DFT results

Calculations on ordered Mg0.25Zn0.25Hg0.5S [Cm] with DFT-LDA yield a harmonic mean of the directional hole effective masses of 0.223 mₑ.

Calculations on CN2OS2 [P2_12_12_1] (at 2 GPa) with r²SCAN+D3(BJ) yield a maximum distance from O to its first-shell neighbors of 1.466 Å and a volumetric strain of -11.74 %.

With HSE, we obtain for ordered CsSnCl2.5I0.5 [Amm2] (+2% biaxial strain in the (001) plane, other dimensions held) a theoretical band gap E_g of 2.15 eV.

With HISS, we obtain for LuYLi6Sb4 [C2/m] (remark: doubtful) a m_e* of 0.32 mₑ.

With GGA-PBEsol, we obtain for Zr4C3N [P4/mmm] a ΔH_f of -1.21 eV/atom.

Calculations on Hf4Ir4BiSb3 [P-43m] with r²SCAN yield a m_e* of 0.14 mₑ.

With GGA-PBEsol, we obtain for CdSnAs2 (cadmium tin arsenide) [P-4m2] a K_0 of 55 GPa.

Calculations on Sc6Mg2O [Fm-3m] with HISS yield a theoretical band gap E_g of 0.00 eV.

With HSE, we obtain for ReK2RbO4 [I-4] (+1.6% biaxial strain in the (001) plane) a lattice strain Δd/d_0 of the (001) planes of -2.447 %.

Calculations on Sb2S3 [Fdd2] with GGA-PBEsol (remark: without LO-TO splitting) yield a highest phonon wavenumber at q = 0 (without LO–TO splitting) of 296 cm-1.

Calculations on AlRu5 [P-62m] with GGA-PBEsol yield a cell volume per atom of 13.4 Å³/atom.

Calculations on PtFrF6 [R-3m] (-1% biaxial strain in the (0001) plane) with HSE (remark: doubtful: the cell isn't fully relaxed) yield a lowest q = 0 optical phonon frequency ν_opt (minus sign if imaginary) of 39.46 cm-1.